Computed values

Q: What does PBE+SOC give for TlAgSe [P4/mmm] (at 15 GPa)?
A: The density of states within about 0.2 eV of the Fermi energy is 0.354 states/eV per atom.

Q: What does DFT-PBE give for hexagonal LiCe₂ZnIn₂ [P-6m2, hexagonal]?
A: The density of states within about 0.2 eV of the Fermi energy is 1.810 states/eV per atom, the electron spin polarization in an energy window around EF is 64.53 % and the largest local magnetic moment (spin contribution) is 0.775 μ_B.